{"formula": "orthorhombic Sn3SiGe4", "sg": "Pmm2, no. 25", "case": "under 1.5 GPa", "xc": "r2SCAN", "longest Si–X distance (X = first-shell neighbor) [Å]": 2.576, "relative volume change [%]": -2.377}
{"formula": "Ag2CdSiSeTe3", "sg": "Cm", "case": "-1.2% biaxial strain in the (100) plane", "xc": "HSE06", "longest Si–X distance (X = first-shell neighbor) [Å]": 2.536, "strain component in the direction normal to (100) [%]": 1.016}
{"formula": "orthorhombic Si4CGe3", "sg": "Amm2, no. 38", "case": "under 6 GPa", "xc": "r2SCAN", "longest Si–X distance (X = first-shell neighbor) [Å]": 2.323, "relative volume change [%]": -5.436}
{"formula": "orthorhombic Ti2Rh4SiGe", "sg": "Cmmm, no. 65", "case": "+1.5% equibiaxial strain in (001)", "xc": "PBEsol", "longest Si–X distance (X = first-shell neighbor) [Å]": 2.814, "strain component in the direction normal to (001) [%]": -0.822}
{"formula": "orthorhombic SiO2 (silicon dioxide)", "sg": "Ibam, no. 72", "xc": "r2SCAN", "longest Si–X distance (X = first-shell neighbor) [Å]": 1.622}
{"formula": "orthorhombic Si5C", "sg": "Imm2, no. 44", "case": "under 3 GPa", "xc": "PBEsol", "longest Si–X distance (X = first-shell neighbor) [Å]": 2.325, "relative volume change [%]": -2.460}
{"formula": "orthorhombic GeSi5C2", "sg": "Amm2, no. 38", "xc": "r2SCAN", "longest Si–X distance (X = first-shell neighbor) [Å]": 2.293}
{"formula": "orthorhombic Y2Fe4Si3Ge", "sg": "Amm2, no. 38", "case": "+1.2% equibiaxial strain in (001)", "xc": "r2SCAN", "longest Si–X distance (X = first-shell neighbor) [Å]": 2.257, "strain component in the direction normal to (001) [%]": -0.972}
{"formula": "orthorhombic GeSiO4", "sg": "Cmmm, no. 65", "xc": "r2SCAN", "longest Si–X distance (X = first-shell neighbor) [Å]": 1.795}
{"formula": "orthorhombic Sr2Ni2Si5Ge", "sg": "Amm2, no. 38", "case": "under 4 GPa", "xc": "r2SCAN", "longest Si–X distance (X = first-shell neighbor) [Å]": 2.523, "relative volume change [%]": -3.855}
{"formula": "WSi2C3", "sg": "Imm2", "xc": "r2SCAN", "longest Si–X distance (X = first-shell neighbor) [Å]": 1.898}
{"formula": "Si2CGe", "sg": "Pmn21", "xc": "r2SCAN", "longest Si–X distance (X = first-shell neighbor) [Å]": 2.010}
{"formula": "orthorhombic SnSi3", "sg": "Cmcm, no. 63", "case": "-2.25% equibiaxial strain in (100)", "xc": "PBEsol", "longest Si–X distance (X = first-shell neighbor) [Å]": 2.519, "strain component in the direction normal to (100) [%]": 1.937}
{"formula": "sinoite (disilicon dinitride oxide)", "case": "-3% equibiaxial strain in (010)", "xc": "r2SCAN", "longest Si–X distance (X = first-shell neighbor) [Å]": 1.718, "strain component in the direction normal to (010) [%]": 1.223}
{"formula": "In2Si2S3O3", "sg": "P1", "case": "-2% uniaxial strain along [001]", "xc": "HSE06", "longest Si–X distance (X = first-shell neighbor) [Å]": 1.645, "mean strain normal to the load axis [%]": 0.553}
{"formula": "orthorhombic In4SiGeS2Te4", "sg": "Amm2, no. 38", "case": "under 1 GPa", "xc": "PBEsol", "longest Si–X distance (X = first-shell neighbor) [Å]": 2.331, "relative volume change [%]": -2.140}
{"formula": "GeSi3", "sg": "Cmcm", "xc": "r2SCAN", "longest Si–X distance (X = first-shell neighbor) [Å]": 2.404}
{"formula": "orthorhombic Cu2SiSe3", "sg": "Imm2, no. 44", "case": "under 2 GPa", "xc": "r2SCAN", "longest Si–X distance (X = first-shell neighbor) [Å]": 2.407, "relative volume change [%]": -2.569}
{"formula": "orthorhombic Co4HfNbSi4", "sg": "Cmmm, no. 65", "case": "+2.4% axial strain in the [100] direction", "xc": "r2SCAN", "longest Si–X distance (X = first-shell neighbor) [Å]": 2.322, "mean strain normal to the load axis [%]": -0.520}
{"formula": "orthorhombic HfSi2GeO8", "sg": "Cmm2, no. 35", "xc": "r2SCAN", "longest Si–X distance (X = first-shell neighbor) [Å]": 1.907}
{"formula": "orthorhombic Ge3Si3C2", "sg": "Pmm2, no. 25", "case": "under 3 GPa", "xc": "r2SCAN", "longest Si–X distance (X = first-shell neighbor) [Å]": 2.302, "relative volume change [%]": -2.321}
{"formula": "Ag2SiSe3", "sg": "P21/c", "case": "-1.2% uniaxial strain along [010]", "xc": "HSE06", "longest Si–X distance (X = first-shell neighbor) [Å]": 2.324, "mean strain normal to the load axis [%]": 0.439}
{"formula": "orthorhombic Cu2SiS3", "sg": "Cmc21, no. 36", "case": "-1% axial strain in the [100] direction", "xc": "r2SCAN", "longest Si–X distance (X = first-shell neighbor) [Å]": 2.248, "mean strain normal to the load axis [%]": 0.284}
{"formula": "Zr2RuSi2", "sg": "Immm", "xc": "r2SCAN", "longest Si–X distance (X = first-shell neighbor) [Å]": 2.414}
{"formula": "NbMo4Si", "sg": "Amm2", "case": "-1% uniaxial strain along [001]", "xc": "r2SCAN", "longest Si–X distance (X = first-shell neighbor) [Å]": 3.250, "mean strain normal to the load axis [%]": 0.366}
{"formula": "orthorhombic SiTe (silicon monotelluride)", "sg": "Cmc21, no. 36", "xc": "r2SCAN+D3(BJ)", "longest Si–X distance (X = first-shell neighbor) [Å]": 2.533}
{"formula": "orthorhombic Mg2SiO4 (magnesium orthosilicate)", "sg": "Cmc21, no. 36", "case": "under 20 GPa", "xc": "r2SCAN", "longest Si–X distance (X = first-shell neighbor) [Å]": 1.829, "relative volume change [%]": -8.204}
{"formula": "orthorhombic SiGe", "sg": "Fmmm, no. 69", "case": "-1.5% equibiaxial strain in (001)", "xc": "r2SCAN", "longest Si–X distance (X = first-shell neighbor) [Å]": 2.416, "strain component in the direction normal to (001) [%]": 1.092}
{"formula": "orthorhombic Y2AlSi2", "sg": "Immm, no. 71", "case": "-0.5% equibiaxial strain in (001)", "xc": "r2SCAN", "longest Si–X distance (X = first-shell neighbor) [Å]": 2.611, "strain component in the direction normal to (001) [%]": 0.289}
{"formula": "Si5C3", "sg": "Amm2", "case": "at 12 GPa", "xc": "PBEsol", "longest Si–X distance (X = first-shell neighbor) [Å]": 1.941, "relative volume change [%]": -7.443}
{"formula": "triclinic Zn4Si3GeN8", "sg": "P1, no. 1", "case": "under 6 GPa", "xc": "r2SCAN", "longest Si–X distance (X = first-shell neighbor) [Å]": 1.746, "relative volume change [%]": -2.699}
{"formula": "orthorhombic Sn4SiGe5", "sg": "Imm2, no. 44", "case": "-1% equibiaxial strain in (010)", "xc": "r2SCAN", "longest Si–X distance (X = first-shell neighbor) [Å]": 2.481, "strain component in the direction normal to (010) [%]": 0.637}